DFT results

MACE-MPA-0 (machine-learned potential) predicts that AlTaNbW5 [Pm, no. 6] has a S-wave velocity of the polycrystalline material of 2.452 km/s and a ΘD (elastic) of 323.7 K.

SevenNet-0 (machine-learned potential) gives NaAlPb2O6 [R3, no. 146] an E_form of -1.5 eV atom⁻¹.

hybrid DFT (HSE06) predicts that Sb at the Bi position in MoBiF6 [R-3, no. 148] (1 out of 4) (remark: doubtful: it relaxed to a cell whose proportions differ from the given one's by over 8%) has a ΔE_sub of 0.8 eV.

SCAN+rVV10 gives Pb at the Ga position (site 2 of 2) in Ga3Al4BN8 [Cm, no. 8] (1 out of 12) (remark: doubtful: it includes the strain energy of another functional's geometry) a ΔE_sub of 5.5 eV.

DFT (r2SCAN) gives Cu at the Al position in γ-TiAl [P4/mmm, no. 123] (1 out of 16) an electronic density of states near the Fermi level (within about 0.4 eV) of 0.838 states/eV per atom.

mBEEF predicts that a 2D form of Ag2RhBr6 [P-31m, no. 162] (2-layer-thick film) has a WF of 6.7 eV.

DFT (r2SCAN) gives neutral Si on the Pt site (site 4 of 4) in TiPt4Pd3Si8 [Pm, no. 6] (32-atom supercell) an average outward breathing displacement of the defect's nearest neighbours of 0.012 Å and a displacement d_max of the most displaced host atom of 0.270 Å.

DFT-PBEsol predicts that CrCoPt2 [P4/mmm, no. 123] (remark: doubtful) has an electronic density of states near the Fermi level (within about 0.4 eV) of 1.067 states/eV per atom, a spin polarization near EF of 77.09 % and a maximum atom-resolved spin moment of 2.575 Bohr magnetons.